Calculated properties

| Compound | Space group | System | Functional | Remark | Result |
|---|---|---|---|---|---|
| a-Ga-Zn-O (cation ratio Ga:Zn = 1:5) | - | Zn atom (with a share of the trapped electrons; neighbours O at 1.94, 2.04 and 2.08 Å; nearest metal Zn at 2.40 Å; 4.01 Å from the defect) at interstitial H (charge -1; as a hydroxyl; nearest metals Zn at 2.3 Å, Zn at 2.3 Å, Ga at 2.4 Å, Zn at 2.4 Å and Zn at 2.6 Å) | LAK ΔSCF on r2SCAN geometries | not checked against measurements; a learned potential made the glass; it may ionize in a larger cell; metals trap two of the electrons, and in HSE06 such forms are almost never as stable as charge +1; without the cell's charged background, about 0.2 eV higher per unit of positive charge | core-level Zn 2p binding-energy shift (relative to its element's mean in the defect-free film) -0.67 eV |
| tetragonal Os₂Al₃ | I4/mmm | freestanding (001) thin film (t = 0.71 nm), [110] transport at 300 K, 5 atomic layers, two Al-terminated surfaces with an as-cut outer Al–Os interlayer distance of 1.26 Å | PBEsol on rescaled r2SCAN geometries | not checked against measurements | ballistic conductance per width 4.34 G₀/nm; ballistic conductance per cross-sectional area 0.476 ×10¹⁵ S/m²; ratio to the bulk's ballistic conductance per area 0.821; ratio to the bulk's conductivity (at the same constant relaxation time) 1.00 |
| the gas-phase ion-pair formation e⁻ + WCl5(OSiMe3) → WCl5⁻ + OSiMe3⁺ (rearranged) + e⁻ | - | - | B2GP-PLYP-D3(BJ)//ωB97X-D3(BJ) | not checked against measurements | thermochemical threshold energy at 0 K 6.54 eV |
| amorphous In-Ga oxide (In:Ga = 1:5) | - | Ga atom (neighbours O at 1.85, 1.86 and 1.87 Å; H at 1.55 Å; nearest metal Ga at 3.04 Å; 1.55 Å from the defect) at an O vacancy holding one H (charge +1; as H on metal; the missing O was bonded to 3 Ga; nearest metals Ga at 1.9 Å, Ga at 2.1 Å, Ga at 2.4 Å, Ga at 3.4 Å and Ga at 3.6 Å) | r²SCAN | such values missed their lab check; a learned potential made the glass; includes a lasting rearrangement of the glass | quadrupole coupling C_Q of ⁷¹Ga -24.7 MHz; field-gradient asymmetry η 0.76 |
| cubic CuBe | Pm3̄m | fully relaxed (110)[001] shear deformation | r²SCAN | - | stiffness of the softest long-wavelength acoustic wave (at 7% shear strain) 27.9 GPa; stiffness of the softest long-wavelength acoustic wave (at 10.5% shear strain) 12.6 GPa |
| cubic IrAl | Pm3̄m | vacancy-mediated lithium diffusion, Al-site substitutional–vacancy pair, vacancy also on the Al site | PBEsol on r2SCAN geometries | not checked against measurements; an upper bound; activation energies built on it missed their lab check | migration barrier (in all three dimensions) 2.57 eV; top of the highest hop in which the guest moves (above the lowest guest-vacancy pair) 2.17 eV |
| near-interface N_O in an a-HfO₂/a-InGaZn₄O₇ stack | - | at a depth of 0.5 Å in amorphous InGaZn₄O₇ from interface 1 | TASK | one site in one model; shallow levels aren't counted; the defect moves or rebonds away from this site; a more oxidized form may be more stable; its depth differs with its charge | stable charge with the Fermi level at the VBM of amorphous InGaZn4O7 5 e |
| the reaction MoBr4* + Si* → MoBr3* + SiBr* on Si-terminated Mo3Si(110) precovered with 17.7 Si per nm² | - | 1.35 nm² cell | RPBE//rev-vdW-DF2 | the surface itself rearranges; an adsorbed state may be short-lived; the barrier may be too high, as the path starts above the reactants' lowest state; the search may have missed a lower arrangement of the layer; a lower path, on which other bonds change too, may exist; the barrier may be too low, as DFT didn't follow the whole path; DFT didn't follow the whole path | reverse activation barrier from the separately adsorbed products 2.92 eV |
| the aqueous cleavage of the Ge-O bond of Ge(OH)3-OGe(OH)3 (a cluster model of GeO2) by H3PO4 | - | 6 further explicit waters, etchant at 1 mol/L, an alternative to the lowest path found, associative path | PBE0-D3(BJ)/SMD//B3LYP-D4 | this method missed its lab check; rough, as a constrained structure stands in for a saddle | Gibbs energy barrier at 25 °C (largest rise from the reactants or any minimum reached first) 42.9 kJ/mol |
| Si₀.₅Ge₀.₅(100)-p(2×2) (clean, asymmetric-dimer model) | - | C atom (in C2H6N; bonded to 3 H and N; one of 2 alike) of reacted HfCp(NMe2)3 (split into C9H17HfN2 (on Ge) and C2H6N (on Si)), surface coverage 0.82 nm⁻² | PBEsol ΔSCF on r2SCAN+rVV10 geometries | not checked against measurements; one random arrangement of the alloy; other products may be lower | core-level C 1s binding-energy shift (relative to C bonded to 3 H and N in gaseous HfCp(NMe2)3) -0.55 eV |
| a-In–Ga–Zn–O with cation ratio In:Ga:Zn = 1:4:1 | - | O atom (neighbours Ga at 1.85 Å (which has 5 O), Ga at 1.86 Å (4 O), Zn at 2.05 Å (5 O), Ga at 2.07 Å (6 O)), defect-free quenched configuration #7, spectral broadening 1 eV, measured ZnO peak used as the energy calibration standard | LAK with a full core hole on r2SCAN geometries | such values missed their lab check; a learned potential made the glass | onset of the O K-edge absorption (where the cross-section reaches 0.25 Mb) 533.26 eV; centroid of the O K-edge absorption (over 528 to 548 eV) 539.46 eV; peak energy of the O K-edge absorption (1st of 4 peaks) 535.0 eV; peak energy of the O K-edge absorption (2nd of 4 peaks) 541.3 eV; peak energy of the O K-edge absorption (3rd of 4 peaks) 543.7 eV; peak energy of the O K-edge absorption (4th of 4 peaks) 547.3 eV |
| Al(CH3CH(CH2)CH3)3 adsorbed on Al-terminated θ-CuAl2(001) precovered with 1.1 iPr-amd per nm² | - | 1.83 nm² cell, iPr-amd: N,N'-diisopropylacetamidinate | r2SCAN+rVV10//rev-vdW-DF2 | the same calculation in rev-vdW-DF2 missed its lab check on clean surfaces; an adsorbed state may be short-lived | adsorption energy (negative if bound) -0.87 eV |
| Cl at the Σ9 (114)[1-10] symmetric tilt grain boundary in bcc W | - | most stable site, one solute atom per 0.85 nm² | r²SCAN | - | shortest Cl-W distance from the solute 2.34 Å; Bader charge of the Cl solute -0.94 e; Voronoi volume of the Cl solute 14.9 Å³ |
| gaseous GeHEt | - | name: ethylhydridogermanium | binary-encounter-Bethe (BEB) theory on G0W0 levels//ωB97X-D3(BJ) | not checked against measurements | electron energy at the peak of the ionization cross section 62 eV |
| a-Si₃N₄ with 4.3 NH₂ sites and 4.3 NH sites per nm² of surface | - | C atom (in a molecule with no bond to the surface; bonded to 3 H and Si; one of 6 alike) of intact adsorbed SiMe3(NHSiMe3), surface coverage 0.86 nm⁻² | HSE06 ΔSCF on r2SCAN+rVV10 geometries | not checked against measurements; one small patch, and a learned potential made the glass; the surface is metastable, as it has a lower form | core-level C 1s binding-energy shift (relative to C bonded to 3 H and Si in gaseous SiMe3(NHSiMe3)) -1.32 eV |
| the gas-phase oxidative addition MoI4 + CH3OH → MoH(CH3O)I4 | - | - | PBE0-D3(BJ)//ωB97X-D3(BJ) | the same calculation in ωB97M-V missed its lab check on activation energies; spin-contaminated | activation enthalpy at 298 K (from separated reactants, singlet path) 174.8 kJ/mol |
| a-In-Ga-O (cation ratio In:Ga = 1:2) | - | Ga atom (bonded to 5 O at 1.88 to 1.94 Å), defect-free, melt-quenched sample 4 | LAK on r2SCAN geometries | such values missed their lab check; a learned potential made the glass | quadrupole coupling C_Q of ⁷¹Ga 9.1 MHz |
| Al₀.₇₅Sc₀.₂₅N:Mg,Si (4.17 and 4.17 cat%, respectively), layered hexagonal structure with the layers fixed flat | - | σ = 0, single SQS configuration, Al₃₂Sc₁₂Si₂Mg₂N₄₈ | r²SCAN | not checked against measurements | lattice constant a 3.402 Å; lattice constant c 4.251 Å |
| low-density amorphous InGaZnO₄ (4.75 g/cm³) | - | O atom (bonded to 1 In, 1 Ga and 1 Zn; to 1 In, 1 Ga and 2 Zn without the defect; 2.11 Å from the defect) at an O vacancy (charge +2; the missing O was bonded to 2 Ga and 2 Zn; nearest metals Ga at 1.7 Å, Zn at 2.1 Å, Ga at 2.5 Å, Zn at 2.7 Å and Ga at 3.1 Å) | r²SCAN | such values missed their lab check; a learned potential made the glass; includes a lasting rearrangement of the glass; the sign means little, as η is near 1 | quadrupole coupling C_Q of ¹⁷O -3.96 MHz; field-gradient asymmetry η 0.95 |
| AlN | - | Fe_Al defect, 1 × 10^20 defects per cm^3, each with charge +2 and 3 unpaired electrons, no scattering by free carriers, mean over crystal directions | r2SCAN + T-matrix and Boltzmann transport | this method missed its lab check on dopants that give free carriers; the defect's scattering is probably a little low; leaves out scattering by the defect's spin or reorientation; rough, as its electronic state depends on the k-points; the force constants are rough | lattice thermal conductivity at 200 K 167 W/(m K); lattice thermal conductivity at 400 K 97.7 W/(m K); lattice thermal conductivity at 600 K 72.5 W/(m K) |
| C interstitial near the SiO₂/4H-SiC(112̄0) interface | - | 1.3 Å into the amorphous SiO2 from interface 2, bonded to 1 C + 1 H + 1 O + 1 Si at charge +2, bonded to 1 O + 2 Si at charge -2 | HSE | one site in one model; the defect moves or rebonds away from this site; this method missed its lab check | transition level above valence band of 4H-SiC (+2/0) 0.77 eV; transition level below conduction band of 4H-SiC (+2/0) 2.36 eV; transition level above valence band of amorphous SiO2 (+2/0) 2.91 eV; transition level below conduction band of amorphous SiO2 (+2/0) 4.56 eV |
| the aqueous cleavage of the Sn-O bond of Sn(OH)3-OSn(OH)3 (a cluster model of SnO2) by HO2⁻ (keeping its O-O bond) | - | 3 further explicit waters, etchant at 1 mol/L, a path on which the metal first binds the new group | LC-ωPBE-D3(BJ)/SMD//B3LYP-D4 | this method missed its lab check; rough, as its top isn't a saddle; the metal has fewer neighbors than in many solids, so may react far more easily than its film; the metal may hold too few waters; ωB97M-V's barriers on metals are below measured ones; forms with a further bridge, which can be much lower, were left out | Gibbs energy barrier at 25 °C (largest rise from the reactants or any minimum reached first) 45.0 kJ/mol; log10 of the Eyring rate per bond in s⁻¹ (25 °C, 1 mol/L of etchant) 4.9 |
| reaction Ir(cyclo[CCH2CH2CHCHCH2CH2CH])(MeCp)* → Ir(MeCp)* + cyclo[CCH2CH2CHCHCH2CH2CH]* on Ir(111) precovered with 3.7 N per nm² | - | slab area 1.61 × 10⁻¹⁴ cm² per cell | RPBE//rev-vdW-DF2 | an adsorbate's ring lies on the surface, and has nearly left its metal; DFT didn't follow the whole path | activation barrier from the adsorbed reactant 1.80 eV |
| P21/c monoclinic phase of Hf₀.₅Zr₀.₅O₂ with Sr dopants on 6.25% of cation sites and W co-dopants on 6.25% | - | σ = 0, single SQS configuration, Hf₁₄Zr₁₄Sr₂W₂O₆₄ | HSE | not checked against measurements | computed band gap (counting any defect levels) 3.99 eV |
| ordered Hf₀.₅Zr₀.₅O₂ | Pc | N_O defect, O site, 2 Hf + 2 Zr neighbours at a mean 2.19 Å, net moment 0 μB at charge +5 and 1 μB at charge +4, metastable form at charge +5 | HSE | it has rearranged away from the named sites; one charge is never the lowest (negative U); an unsure charge correction; a lower structure may be missing; such values missed their lab check | relaxation energy (charge +5, from the geometry of charge +4) 1.21 eV; Huang Rhys factor (charge +5, from the geometry of charge +4) 34; effective phonon energy (charge +5, along the +5/+4 configuration coordinate) 30 meV; relaxation energy (charge +4, from the geometry of charge +5) 1.46 eV; Huang Rhys factor (charge +4, from the geometry of charge +5) 38; effective phonon energy (charge +4, along the +5/+4 configuration coordinate) 34 meV |
| vacancy-compensated Be-doped Pca2₁ ZrO₂, Be on 3.12% of cation sites and vacancies on 1.56% of O sites | - | (001) epitaxial film, biaxial strain of 0%, alloy modelled by one Zr₃₁BeO₆₃ SQS, spatially uniform switching where the spacer layers turn polar and the polar layers turn into spacers | r2SCAN+rVV10 | this method missed its lab check; real films switch at far lower fields | intrinsic coercive field from the path's steepest slope (forward) 7.1 MV/cm; intrinsic coercive field from the path's steepest slope (backward) 8.1 MV/cm |
| cubic HfC | Fm3̄m | Ruᵢ defect | r²SCAN | not checked against measurements | solution energy (against bulk Ru) 8.67 eV |
| reactant complex of the gas-phase addition WO2Cl2 + SiCl(CH3)3 → WO(Si(CH3)3(O))Cl3 | - | 2S+1 = 1 | PBE0-D3(BJ)//ωB97X-D3(BJ) | not checked against measurements | enthalpy at 298 K relative to the separated reactants -20.7 kJ/mol |
| amorphous In-Ga oxide (In:Ga = 1:1) | - | O atom (bonded to 2 In and 1 Ga; 3.49 Å from the defect) at interstitial H (charge +1; as a hydroxyl; nearest metals In at 2.6 Å, In at 2.6 Å, In at 3.0 Å, In at 3.4 Å and In at 3.4 Å) | HSE06 on r2SCAN geometries | such values missed their lab check; a learned potential made the glass | quadrupole coupling C_Q of ¹⁷O 5.83 MHz |
| gaseous B(SiH3)Cl2 | - | name: dichloro(silyl)borane | binary-encounter-Bethe (BEB) theory on G0W0 levels//ωB97X-D3(BJ) | not checked against measurements | electron energy at the peak of the ionization cross section 66 eV |
| process NH₃ + Hf(OH)₃(OHf(OH)₃) → Hf(OH)₃(NH₂) + Hf(OH)₄ in the aqueous phase | - | undissociated species, c = 1 mol/L, pure H2O as implicit solvent only | ωB97M-V/SMD//B3LYP-D4 | checked against only a few measurements | Gibbs energy of reaction at 25 °C 75.7 kJ/mol; electronic energy of reaction 99.4 kJ/mol |
| CH3O adsorbed on Ru(0001) precovered with 1.3 cod per nm² | - | 1.59 nm² cell, cod: 1,5-cyclooctadiene | optB88-vdW//rev-vdW-DF2 | the same calculation in rev-vdW-DF2 missed its lab check on clean surfaces; the clean surface's cell may differ in width | change in adsorption energy from the clean surface (positive if weaker) 0.10 eV |